Simulation summary

With PBE+D3(BJ), we obtain for monoclinic NbSnS2Se2 (space group Cm, no. 8) a D_calc of 5.155 g cm⁻³, a mean NN distance of 2.541 Å, a length of lattice vector a of 12.52 Å, a unit cell dimension b of 3.548 Å, a lattice parameter c of 6.522 Å and a conventional unit-cell parameter β of 105.3 °.
With DFT (r2SCAN), we obtain for tetragonal copper oxide CuO (space group P4_2/mmc, no. 131) (under biaxial strain of +0.5% in the (001) plane) a calculated electronic band gap of 0.00 eV.
Calculations on HfZrN2 (space group P-1) with DFT-PBEsol yield a D_calc of 10.69 g cm⁻³ and a mean NN distance of 2.251 Å.
With DFT (LDA), we obtain for trigonal manganese iron selenide MnFe5Se6 (space group P-3m1, no. 164) (under biaxial strain of +2.4% in the (0001) plane) (remark: doubtful) a strain energy per atom of 6.835 meV/atom.
Calculations on tetragonal potassium silver fluoride KAgF3 (space group I4/mcm, no. 140) with DFT-PBE yield an E_form of -1.87 eV/atom.
With DFT (r2SCAN), we obtain for orthorhombic GeSe2 (space group Fdd2, no. 43) ((001) biaxial strain, ε∥ = +2.25%, ε⊥ = 0) an electron band mass of 0.34 mₑ.
Calculations on orthorhombic barium lanthanum chromium oxide BaLaCrO4 (space group Cmcm, no. 63) with DFT (r2SCAN) yield a net spin moment of 0.00 Bohr magnetons per atom.
Calculations on cubic In-Cd compound InCd3 (space group Pm-3m, no. 221) with DFT-PBEsol yield a mean atomic volume of 21.7 Å3/atom.
With DFT (r2SCAN), we obtain for the potassium chloride KCl an electron band mass of 0.45 mₑ. Experiment gives it an electron mass of 0.92 m_e (polaron, cyclotron resonance).
Calculations on hexagonal Si2CGe (space group P-6m2, no. 187) with r2SCAN+rVV10 yield an E_form of 1.26 eV/atom.
With DFT-PBE, we obtain for Cs2Cd2Cl3Br3 (space group P-6m2) (+2% biaxial strain in the (10-10) plane) a calculated electronic band gap of 3.07 eV.
Calculations on cubic potassium gold manganese fluoride K2AuMnF6 (space group Fm-3m, no. 225) with LAK yield a net spin moment of 0.40 Bohr magnetons per atom.
Calculations on trigonal MgZnSSe (space group P3m1, no. 156) (under biaxial strain of -1.5% in the (0001) plane) with DFT-PBE yield a calculated electronic band gap of 1.67 eV.
Calculations on Ga2SeS (space group P-3m1) with r2SCAN+D3(BJ) (remark: doubtful: it includes the strain energy of another functional's geometry) yield an E_form of -0.75 eV/atom.
Calculations on NiAs-type AlP (space group P63/mmc) (+1% biaxial strain in the (0001) plane) with DFT-PBEsol yield a mean Fermi speed of 6.392 10⁵ m/s and a mean in-plane stress σ∥ (positive = tensile) of 2.018 GPa.
Calculations on 1T-TiSe2 (at 1.5 GPa) with DFT (LDA) yield a density of states N(E) averaged over approximately EF ± 0.2 eV of 0.320 states/eV per atom and a mean Fermi speed of 4.703 10⁵ m/s.